monoclinic Cd4MgBeS2Se4 (#8) | SCAN+rVV10 (remark: doubtful: it includes the strain energy of another functional's geometry) | mixing enthalpy with respect to P3m1 Cd2BeSSe2 and P3m1 Cd2MgSSe2: -1.358 meV per atom